Q: What does r²SCAN+SOC give for S_Se (site 1 of 2) in scandium monoselenide (ScSe) (space group P6_3/mmc) (1/16 substitution) (remark: doubtful: it includes the strain energy of another functional's geometry)?
A: The ΔE_sub is -0.81 eV.

Q: What does PBEsol give for the (110) surface of MgPdAuZn (space group F-43m) (11.1 Å film)?
A: The workfunction is 4.40 eV.

Q: What does PBEsol give for O_N (site 4 of 4) in TaNb6C3N4 (space group Cm) (1/12 substitution)?
A: The ΔE_sub is -1.95 eV.

Task: estimate the BEEF-vdW result for Fe7Ir (space group I4/mmm).
Answer: calculated band gap 0.00 eV

Task: estimate the SOGGA result for a neutral Rh vacancy (site 3 of 3) in Mo2IrRh5 (space group Amm2) (32-atom cell, from the pure elements) (remark: doubtful: it includes the strain energy of another functional's geometry).
Answer: defect formation enthalpy ΔH_f 3.04 eV

Q: What does PBEsol give for the (010) surface of Ga2Al3P4As (space group Imm2) (7.8 Å film)?
A: The calculated band gap is 1.13 eV.

Q: What does BEEF-vdW give for Cu_Cd (site 2 of 3) in Cd3ZnSe2Te2 (space group Pm) (1/12 substitution)?
A: The calculated widest gap in the density of states around E_F is 0.411 eV and the calculated E_LUMO − E_HOMO is 0.000 eV.

Task: estimate the PBEsol result for V_O^0 (site 2 of 3) in Sr2CoReO6 (space group P2_1/c) (40-atom supercell, referenced to the pure elements) (remark: not the ground state; doubtful).
Answer: defect formation enthalpy ΔH_f 4.46 eV

Q: What does PBEsol+DMFT give for a neutral Pd vacancy (site 2 of 3) in La2Pd4InGe3 (space group P-4m2) (30-atom cell)?
A: The largest paramagnetic-state d-shell local moment at long times is 0.027 Bohr magnetons and the maximum short-time (τ = 0) d-shell moment is 0.769 Bohr magnetons.

Q: What does HISS give for the (001) surface of AuAg6Zn2 (space group C2/m) (9.5 Å film)?
A: The workfunction is 4.22 eV.

Task: estimate the HSE06 result for a (010) slab of Ga5P4Sb (space group Cm) (5.9 Å thin film).
Answer: calculated band gap 0.90 eV

Q: What does HISS give for a (11-20) slab of In4P3As (space group P3m1) (10.5 Å thin film)?
A: The calculated band gap is 2.13 eV.

Task: estimate the MS-PBEl result for a (010) slab of Ag2Te3 (space group Immm) (4.3 Å thin film) (remark: doubtful: it includes the strain energy of another functional's geometry).
Answer: surface energy per unit area 0.41 J/m²

Q: What does vdW-DF-C09 give for Mo substituting for Cu in delafossite CuGaO2 (space group R-3m) (25% Mo)?
A: The total spin magnetic moment of the cell is 4.925 Bohr magnetons and the maximum atom-resolved spin moment is 3.507 Bohr magnetons.

Task: estimate the PBEsol result for V_I^0 (site 3 of 3) in TlIn4I5 (space group R-3m) (30-atom supercell, referenced to the pure elements).
Answer: defect formation enthalpy ΔH_f 2.65 eV

Task: estimate the GAM result for the (11-20) surface of SrCoAsO6 (space group P312) (9.7 Å film).
Answer: maximum atom-resolved spin moment 1.249 Bohr magnetons

Q: What does r2SCAN give for Zr2Ni2Ag (space group P4/mbm)?
A: The atomic volume is 16.5 Å³/atom.

Task: estimate the LDA result for In3Al4P2As5 (space group Cm) (remark: doubtful: it includes the strain energy of another functional's geometry).
Answer: formation energy -0.36 eV atom⁻¹

Task: estimate the SevenNet-0 (machine-learned potential) result for MgZrRuRh (space group F-43m).
Answer: lowest Γ-point phonon frequency excluding acoustic modes (imaginary reported as negative) 105.1 cm⁻¹

Task: estimate the HISS result for the (001) surface of Sn3Se4 (space group C2/m) (12.4 Å film).
Answer: calculated minimum direct band gap 0.481 eV

Task: estimate the OFR2 result for Nb4Co4Si3Ge (space group P-43m).
Answer: formation energy -0.66 eV atom⁻¹

Q: What does HSE06 give for the (100) surface of ZrTiO4 (space group P-421m) (9.4 Å film)?
A: The VBM depth below vacuum is 8.56 eV.

Task: estimate the r2SCAN result for Sc5Bi4Te (space group I4/m).
Answer: electronic DOS in a window of about ±0.4 eV centered on the Fermi energy 0.355 states/eV per atom

Task: estimate the HSE06 result for Hf2ZrTi7Zn10 (space group I4mm).
Answer: electronic DOS in a window of about ±0.4 eV centered on the Fermi energy 0.371 states/eV per atom